We ran r²SCAN+rVV10 on a bilayer with molybdenum disulfide on top of platinum diselenide and found that its binding energy is 16.0 meV/Å², its spacing is 3.40 Å and its interface dipole is 0.0261 eV.
When ZrS2 on MoS2 is calculated with r²SCAN+rVV10, the binding energy is 15.6 meV/Å², the spacing is 3.31 Å and the interface dipole is 0.0391 eV.
We ran r²SCAN+rVV10 on a bilayer with tungsten diselenide on top of Mo0.25W0.75Te2 and found that its binding energy is 17.4 meV/Å², its spacing is 3.72 Å and its interface dipole is 0.0517 eV.
We ran r²SCAN+rVV10 on MoTe2 on MoSSe and found that its binding energy is 17.3 meV/Å², its spacing is 3.74 Å and its interface dipole is -0.0164 eV.
When a bilayer with GeBi2Te4 on top of antimonene is calculated with r²SCAN+rVV10, the binding energy is 13.6 meV/Å², the spacing is 3.62 Å and the interface dipole is 0.0200 eV.
We ran r²SCAN+rVV10 on PtO2 on GaS and found that its binding energy is 15.0 meV/Å², its spacing is 3.02 Å and its interface dipole is 0.130 eV.
We ran r²SCAN+rVV10 on a bilayer with Mo0.25W0.75Se2 on top of MoSSe and found that its binding energy is 17.5 meV/Å², its spacing is 3.54 Å and its interface dipole is 0.00800 eV.
When a bilayer with SiH on top of zirconium disulfide is calculated with r²SCAN+rVV10 (remark: unreliable, as it has next to no gap), the binding energy is 8.67 meV/Å², the spacing is 2.65 Å and the interface dipole is -0.0386 eV.